Q: What does RPBE-D3//r2SCAN+rVV10 give for acetone adsorbed on amorphous SiO2 with 2.1 OSiMe3 and 2.1 OH per nm² (coverage 0.69 per nm², reacted: C4H9O (with CH3 from the surface, on Si)) (remark: not checked against measurements; one small patch, and a learned potential made the glass; the surface is metastable, as it has a lower form; other products may be lower)?
A: The reactive adsorption energy from the gas (negative if exothermic) is -1.31 eV.

Q: What does r2SCAN+rVV10 give for HF adsorbed on the clean adatom–rest-atom reconstructed Si(111)-(2×2) surface (coverage 0.65 per nm², reacted: split into F (on Si) and H (on Si), 1 F-H bond opened) (remark: this method missed its lab check; other products may be lower)?
A: The reactive adsorption energy from the gas (negative if exothermic) is -2.70 eV.